Computed values

r2SCAN+rVV10 predicts that Si(100)-(2×1) with one Cl on each dimer atom and adsorbed HfI4 (molecular adsorption, coverage 0.85 nm⁻²) (remark: at best metastable, as a reacted form is lower in r2SCAN+rVV10) has a substrate deformation energy E_def,sub of 0.00 eV, an adsorbate deformation energy of 0.00 eV, an interaction energy of adsorbate and substrate frozen in their adsorbed geometries of -0.43 eV, an Ec^nl contribution to E_ads of -0.34 eV, a change in zero-point vibrational energy on adsorption of 0.00 eV and a highest harmonic wavenumber of the adsorbate of 219 cm^-1.
r2SCAN+rVV10 gives EtCOOH adsorbed on Ru(0001), with a full layer of H in fcc hollows (coverage 0.99 per nm², intact) a substrate deformation energy E_def,sub of 0.00 eV, an adsorbate deformation energy of 0.00 eV, an interaction energy of adsorbate and substrate frozen in their adsorbed geometries of -0.47 eV and an Ec^nl contribution to E_ads of -0.33 eV.
r2SCAN+rVV10 predicts that (1,3-cyclohexadiene)(methylcyclopentadienyl)iridium adsorbed on bare Ir(111) (molecular adsorption, coverage 0.98 nm⁻²) (remark: partly dissociated, with a bond stretched by over 18%) has a substrate deformation energy E_def,sub of 0.70 eV, an adsorbate deformation energy of 5.33 eV, an interaction energy of adsorbate and substrate frozen in their adsorbed geometries of -8.62 eV and an Ec^nl contribution to E_ads of -1.33 eV.
r2SCAN+rVV10 gives SiPh(OMe)3 adsorbed on β-Si3N4(0001) with 6.0 NH2 and 6.0 NH per nm² (molecular adsorption, coverage 0.67 nm⁻²) a substrate deformation energy E_def,sub of 0.02 eV, an adsorbate deformation energy of 0.02 eV, an interaction energy of adsorbate and substrate frozen in their adsorbed geometries of -0.82 eV and an Ec^nl contribution to E_ads of -0.48 eV.
r2SCAN+rVV10 predicts that HNMe2 adsorbed on bare rutile TiO2(110) (coverage 0.87 per nm², intact) has a substrate deformation energy E_def,sub of 0.33 eV, an adsorbate deformation energy of 0.04 eV, an interaction energy of adsorbate and substrate frozen in their adsorbed geometries of -2.14 eV and an Ec^nl contribution to E_ads of -0.35 eV.
r2SCAN+rVV10 predicts that NEt3 adsorbed on α-cristobalite SiO2(101) with 4.9 single silanols per nm² (molecular adsorption, coverage 0.61 nm⁻²) has a substrate deformation energy E_def,sub of 0.40 eV, an adsorbate deformation energy of 0.04 eV, an interaction energy of adsorbate and substrate frozen in their adsorbed geometries of -1.47 eV and an Ec^nl contribution to E_ads of -0.35 eV.
r2SCAN+rVV10 gives NEt3 adsorbed on amorphous Si2N2O with 1.7 NH2, 3.4 OH and 3.4 NH per nm² (coverage 0.85 per nm², intact) (remark: one small patch, and a learned potential made the glass; the surface is metastable, as it has a lower form) a substrate deformation energy E_def,sub of 0.24 eV, an adsorbate deformation energy of 0.04 eV, an interaction energy of adsorbate and substrate frozen in their adsorbed geometries of -1.14 eV and an Ec^nl contribution to E_ads of -0.44 eV.
r2SCAN+rVV10 gives SiMe4 adsorbed on hydroxylated bixbyite Y2O3(111), with 3.1 bridging OH per nm² (coverage 0.52 per nm², intact) a substrate deformation energy E_def,sub of 0.01 eV, an adsorbate deformation energy of 0.02 eV, an interaction energy of adsorbate and substrate frozen in their adsorbed geometries of -0.61 eV and an Ec^nl contribution to E_ads of -0.32 eV.
r2SCAN+rVV10 predicts that adsorbed CF on a bare α-Al2O3 (0001) surface (molecular adsorption, coverage 0.73 nm⁻²) (remark: at best metastable, as a reacted form is lower in r2SCAN+rVV10) has a substrate deformation energy E_def,sub of 1.07 eV, an adsorbate deformation energy of 0.07 eV, an interaction energy of adsorbate and substrate frozen in their adsorbed geometries of -2.89 eV, an Ec^nl contribution to E_ads of -0.15 eV, a change in zero-point vibrational energy on adsorption of 0.10 eV and a highest harmonic wavenumber of the adsorbate of 1235 cm^-1.
r2SCAN+rVV10 predicts that EtOH/Co(0001) (clean surface) (molecular adsorption, coverage 1.19 nm⁻²) has a substrate deformation energy E_def,sub of 0.08 eV, an adsorbate deformation energy of 0.03 eV, an interaction energy of adsorbate and substrate frozen in their adsorbed geometries of -0.89 eV and an Ec^nl contribution to E_ads of -0.29 eV.
r2SCAN+rVV10 gives pyridine adsorbed on W(110), with half a layer of O in threefold hollows (2×1) (molecular adsorption, coverage 0.88 nm⁻²) a substrate deformation energy E_def,sub of 0.29 eV, an adsorbate deformation energy of 0.03 eV, an interaction energy of adsorbate and substrate frozen in their adsorbed geometries of -1.61 eV and an Ec^nl contribution to E_ads of -0.43 eV.
r2SCAN+rVV10 gives AlEt3 adsorbed on a free monolayer of MoS2 (molecular adsorption, coverage 0.72 nm⁻²) a substrate deformation energy E_def,sub of 0.01 eV, an adsorbate deformation energy of 0.07 eV, an interaction energy of adsorbate and substrate frozen in their adsorbed geometries of -0.83 eV and an Ec^nl contribution to E_ads of -0.52 eV.
r2SCAN+rVV10 predicts that O adatom on clean Ag(111) (areal density of adsorbates: 0.87 nm⁻²) has a substrate deformation energy E_def,sub of 0.12 eV, an interaction energy of adsorbate and substrate frozen in their adsorbed geometries of -3.59 eV, an Ec^nl contribution to E_ads of -0.11 eV, a change in zero-point vibrational energy on adsorption of 0.06 eV and a highest harmonic wavenumber of the adsorbate of 374 cm^-1.
r2SCAN+rVV10 gives SiPh(OMe)3 adsorbed on TiN(111), with a full layer of O in the places of the next N (coverage 0.68 per nm², intact) (remark: an idealized termination; a bond of the surface opens) a substrate deformation energy E_def,sub of 1.62 eV, an adsorbate deformation energy of 0.39 eV, an interaction energy of adsorbate and substrate frozen in their adsorbed geometries of -3.61 eV and an Ec^nl contribution to E_ads of -0.54 eV.
r2SCAN+rVV10 gives 1-dimethylamino-2-methyl-2-propanol adsorbed on bare Cu(111) (coverage 1.14 per nm², intact) a substrate deformation energy E_def,sub of 0.12 eV, an adsorbate deformation energy of 0.41 eV, an interaction energy of adsorbate and substrate frozen in their adsorbed geometries of -1.58 eV and an Ec^nl contribution to E_ads of -0.67 eV.
r2SCAN+rVV10 predicts that H2O adsorbed on Ge(100)-(2×1), with one SH and one H on each dimer, and every SH on the same side of the row (coverage 0.78 per nm², intact) has a substrate deformation energy E_def,sub of 0.05 eV, an adsorbate deformation energy of 0.01 eV, an interaction energy of adsorbate and substrate frozen in their adsorbed geometries of -0.53 eV, an Ec^nl contribution to E_ads of -0.12 eV, a change in zero-point vibrational energy on adsorption of 0.07 eV and a highest harmonic wavenumber of the adsorbate of 3817 cm^-1.
r2SCAN+rVV10 predicts that ZnCl2 adsorbate on hydroxylated hexagonal wurtzite ZnO(10-10) with surface densities of 3.0 nm⁻² terminal OH, 3.0 nm⁻² bridging OH and 3.0 nm⁻² H2O (molecular adsorption, coverage 0.75 nm⁻²) (remark: a bond of the surface opens) has a substrate deformation energy E_def,sub of 1.31 eV, an adsorbate deformation energy of 1.06 eV, an interaction energy of adsorbate and substrate frozen in their adsorbed geometries of -4.61 eV, an Ec^nl contribution to E_ads of -0.37 eV, a change in zero-point vibrational energy on adsorption of 0.02 eV and a highest harmonic wavenumber of the adsorbate of 338 cm^-1.
r2SCAN+rVV10 gives RuCp2 adsorbed on Si0.5Ge0.5(100)-(2×1), with one H on each dimer atom (molecular adsorption, coverage 0.82 nm⁻²) (remark: one random arrangement of the alloy) a substrate deformation energy E_def,sub of 0.00 eV, an adsorbate deformation energy of 0.00 eV, an interaction energy of adsorbate and substrate frozen in their adsorbed geometries of -0.54 eV and an Ec^nl contribution to E_ads of -0.43 eV.
r2SCAN+rVV10 gives Cl2 on the chlorinated monoclinic HfO2(-111) slab, terminal Cl at 2.3 nm⁻² and bridging Cl at 6.9 nm⁻² (molecular adsorption, coverage 0.76 nm⁻²) a substrate deformation energy E_def,sub of 0.02 eV, an adsorbate deformation energy of 0.01 eV, an interaction energy of adsorbate and substrate frozen in their adsorbed geometries of -0.35 eV, an Ec^nl contribution to E_ads of -0.17 eV, a change in zero-point vibrational energy on adsorption of 0.02 eV and a highest harmonic wavenumber of the adsorbate of 499 cm^-1.
r2SCAN+rVV10 gives PH3 adsorbed on the clean RuAl(110) surface (molecular adsorption, coverage 1.00 nm⁻²) (remark: at best metastable, as a reacted form is lower in r2SCAN+rVV10) a substrate deformation energy E_def,sub of 0.05 eV, an adsorbate deformation energy of 0.02 eV, an interaction energy of adsorbate and substrate frozen in their adsorbed geometries of -1.97 eV, an Ec^nl contribution to E_ads of -0.20 eV, a change in zero-point vibrational energy on adsorption of 0.09 eV and a highest harmonic wavenumber of the adsorbate of 2389 cm^-1.
r2SCAN+rVV10 predicts that benzene adsorbed on bare α-MoO3(010) (molecular adsorption, coverage 0.77 nm⁻²) has a substrate deformation energy E_def,sub of 0.01 eV, an adsorbate deformation energy of 0.00 eV, an interaction energy of adsorbate and substrate frozen in their adsorbed geometries of -0.32 eV and an Ec^nl contribution to E_ads of -0.23 eV.
r2SCAN+rVV10 gives Mo(NMe2)4 adsorbed on hydroxylated monoclinic ZrO2(-111), with 4.5 bridging OH per nm² (coverage 0.75 per nm², intact) (remark: a lower magnetic state wasn't used; at best metastable, as a reacted form is lower in r2SCAN+rVV10; a bond of the surface opens) a substrate deformation energy E_def,sub of 1.01 eV, an adsorbate deformation energy of 2.68 eV, an interaction energy of adsorbate and substrate frozen in their adsorbed geometries of -5.32 eV and an Ec^nl contribution to E_ads of -1.05 eV.
r2SCAN+rVV10 gives acetylacetone (enol) adsorbed on 4H-SiC(0001), with one H on each top Si atom (molecular adsorption, coverage 1.02 nm⁻²) a substrate deformation energy E_def,sub of 0.00 eV, an adsorbate deformation energy of 0.00 eV, an interaction energy of adsorbate and substrate frozen in their adsorbed geometries of -0.39 eV and an Ec^nl contribution to E_ads of -0.31 eV.
r2SCAN+rVV10 predicts that atomic Cl adsorbed on bare tetragonal SrTiO3(001), SrO-ended (coverage 0.83 per nm²) (remark: the real surface's reconstruction is left out) has a substrate deformation energy E_def,sub of 0.88 eV, an interaction energy of adsorbate and substrate frozen in their adsorbed geometries of -3.28 eV, an Ec^nl contribution to E_ads of -0.09 eV, a change in zero-point vibrational energy on adsorption of 0.02 eV and a highest harmonic wavenumber of the adsorbate of 190 cm^-1.